DFT results

## ZrTiSe4, sheet, under +0.5% of biaxial strain in its plane
PBEsol results
remark: doubtful
DOS near EF (about ±0.4 eV): 0.202 states/eV per atom

## Mo3S6Se2Ta (Pm)
GFN1-xTB (tight binding) results
remark: doubtful: the average over energy may be far from the value at the Fermi level itself, and can even change the other way
DOS near EF (about ±0.4 eV): 0.275 states/eV per atom

## GeSi3Sn2 (P3m1)
PBEsol results
DOS near EF (about ±0.4 eV): 0.086 states/eV per atom

## In2BP2As (I-4m2)
r2SCAN results
DOS near EF (about ±0.4 eV): 0.060 states/eV per atom